Within r²SCAN+rVV10, Yb(IO₃)₃·2H₂O [P1̄, no. 2] is found to have a nearest-neighbour H–O distance of 0.97 Å, a nearest-neighbour I–O distance of 1.80 Å and a nearest-neighbour Yb–O distance of 2.30 Å.

Sr2Pt4Ge3Si [P-4m2] was studied in r2SCAN, where its nearest-neighbour Pt–Ge distance equals 2.49 Å, its nearest-neighbour Pt–Si distance equals 2.49 Å and its nearest-neighbour Sr–Ge distance equals 3.31 Å.

Sc₄CuZn [P4/mmm, no. 123] was studied in r2SCAN, where its nearest-neighbour Sc–Cu distance equals 2.81 Å and its nearest-neighbour Sc–Zn distance equals 2.89 Å.

Within r2SCAN, Sr2Ru7B8 [P42/m] is found to have a shortest B–B distance of 1.79 Å, a nearest-neighbour Ru–B distance of 2.06 Å and a nearest-neighbour Sr–Ru distance of 3.11 Å.

Ti2Ir3Al [Cmmm] was studied in r2SCAN, where its nearest-neighbour Ir–Al distance equals 2.63 Å and its nearest-neighbour Ti–Ir distance equals 2.64 Å.

Within r2SCAN, Sr₃Mg₈Zn [R3m, no. 160] is found to have a shortest Mg–Mg distance of 3.09 Å, a nearest-neighbour Mg–Zn distance of 3.15 Å and a nearest-neighbour Sr–Mg distance of 3.55 Å.

Ag₃BiS₃ [R3̄, no. 148] was studied in r2SCAN, where its nearest-neighbour Ag–S distance equals 2.62 Å and its nearest-neighbour Bi–S distance equals 2.79 Å.

AgGaSn [Cm, no. 8] was studied in r2SCAN, where its nearest-neighbour Ag–Ga distance equals 2.73 Å, its shortest Ga–Ga distance equals 2.75 Å, its nearest-neighbour Ag–Sn distance equals 2.88 Å and its nearest-neighbour Ga–Sn distance equals 2.89 Å.

Within r2SCAN, PrFe₂Ge₂ [I4/mmm, no. 139] is found to have a nearest-neighbour Fe–Ge distance of 2.48 Å and a nearest-neighbour Pr–Ge distance of 3.14 Å.

Within r2SCAN, AcIrAsO [P4/nmm] is found to have a nearest-neighbour Ac–O distance of 2.45 Å and a nearest-neighbour Ir–As distance of 2.48 Å.

Within r2SCAN, AuTeO4 [P21/c] is found to have a nearest-neighbour Te–O distance of 1.94 Å and a nearest-neighbour Au–O distance of 2.09 Å.

Within r2SCAN, Li₂Sr₂AsP [P6̄m2, no. 187] is found to have a nearest-neighbour Li–As distance of 2.56 Å, a nearest-neighbour Li–P distance of 2.56 Å and a nearest-neighbour Sr–P distance of 3.25 Å.

Within r2SCAN, Ba₂Mg(PO₄)₂ [P2₁/c, no. 14] is found to have a nearest-neighbour P–O distance of 1.52 Å, a nearest-neighbour Mg–O distance of 2.04 Å and a nearest-neighbour Ba–O distance of 2.64 Å.

Within r2SCAN, Y₂Ni₃RhGa₄ [P4̄m2, no. 115] is found to have a nearest-neighbour Ni–Ga distance of 2.33 Å, a nearest-neighbour Rh–Ga distance of 2.43 Å and a nearest-neighbour Y–Ni distance of 3.10 Å.

Within r2SCAN, TaGeAs [P4/nmm, no. 129] is found to have a shortest Ge–Ge distance of 2.54 Å and a nearest-neighbour Ta–As distance of 2.73 Å.

LaHgGe [C2/m, no. 12] was studied in r2SCAN, where its shortest Ge–Ge distance equals 2.56 Å, its nearest-neighbour Hg–Ge distance equals 2.86 Å and its nearest-neighbour La–Ge distance equals 3.20 Å.